formula & symmetry & method & density of states within about 0.2 eV of the Fermi energy [states/eV per atom] & Fermi velocity averaged over the Fermi surface [10⁵ m/s] & Voigt–Reuss–Hill shear modulus [GPa] & VRH-averaged elastic modulus E [GPa] & elastic constant C$_{11}$ [GPa] & elastic constant C$_{12}$ [GPa] \\
\hline
TaMoC2 & P4/mmm & r2SCAN & 0.450 & 7.069 & 206.8 & 516.2 & 613.6 & 286.4 \\